Formula & System & Functional & Remark & Initial-state indium 1s core-electron binding energy minus its mean value in the film without defects [eV] & Initial-state indium 1s core-electron binding energy minus that of the same atom without the defect [eV] \\
\hline
a-InGaZnO$_4$ (cooling rate 270 K/ps) & In atom (bonded to 5 O; 3.43 Å from the defect) at interstitial H (charge +1; as a hydroxyl; nearest metals In at 2.7 Å, Zn at 2.8 Å, In at 2.8 Å, In at 3.1 Å and In at 3.1 Å) & r2SCAN & not checked against measurements; a learned potential made the glass; includes a lasting rearrangement of the glass; without the cell's charged background, about 0.2 eV higher per unit of positive charge; with the core hole its sign may differ & -0.17 & 0.24 \\